Calculated properties

Calculations on Ti2PoO6 in Pbcn, #60 (gap: own, wavelength: 589, thickness: 500) with r2SCAN with independent particles and r2SCANh's gap, at long wavelengths yield an index of refraction n(λ → ∞) at the independent-particle level of 2.53 and a long-wavelength birefringence in the independent-particle approximation of 0.138.
Calculations on Sr2La2TaNbV2O12 in Pc (gap: own, wavelength: 589, thickness: 30) with r2SCAN+U with independent particles and r2SCAN+U's gap, at long wavelengths yield an index of refraction n(λ → ∞) at the independent-particle level of 2.58 and a long-wavelength birefringence in the independent-particle approximation of 0.044.
Calculations on LiAgTiO3 in C2/m, #12 (gap: HSE06, wavelength: 589, thickness: 500) with r2SCAN with independent particles and HSE06's gap, at long wavelengths yield an index of refraction n(λ → ∞) at the independent-particle level of 2.34 and a long-wavelength birefringence in the independent-particle approximation of 0.064.
Calculations on pyrolusite (manganese(IV) oxide) (gap: HSE06, wavelength: 589, thickness: 500) with r2SCAN+U with independent particles and HSE06's gap, at long wavelengths yield an index of refraction n(λ → ∞) at the independent-particle level of 2.82 and a long-wavelength birefringence in the independent-particle approximation of 0.128. Experimentally, it has a refractive index of 2.4 (pyrolusite, at 589 nm).
Calculations on titanium(IV) oxide (TiO2) in Pbcn, #60 (gap: HSE06, wavelength: 589, thickness: 500) with r2SCAN with independent particles and HSE06's gap, at long wavelengths yield an index of refraction n(λ → ∞) at the independent-particle level of 2.43 and a long-wavelength birefringence in the independent-particle approximation of 0.102. In the lab, TiO2 (anatase, I41/amd) shows a refractive index of 2.55 (in air). In the lab, TiO2 (phase not stated) shows a size of the birefringence of 0.287 (single crystal).
With r2SCAN with independent particles and HSE06's gap, at long wavelengths, we obtain for CrTiTaO6 in P312, #149 (gap: HSE06, wavelength: 193, thickness: 500) an index of refraction n(λ → ∞) at the independent-particle level of 2.35 and a long-wavelength birefringence in the independent-particle approximation of 0.048.
With r2SCAN with independent particles and HSE06's gap, at long wavelengths, we obtain for Zn2TiGeN4 in Pc (gap: HSE06, wavelength: 589, thickness: 500) an index of refraction n(λ → ∞) at the independent-particle level of 2.41 and a long-wavelength birefringence in the independent-particle approximation of 0.039.
Calculations on Mg3Te2Se2 in P21/c, #14 (gap: HSE06, wavelength: 589, thickness: 500) with r2SCAN with independent particles and HSE06's gap, at long wavelengths yield an index of refraction n(λ → ∞) at the independent-particle level of 2.40 and a long-wavelength birefringence in the independent-particle approximation of 0.153.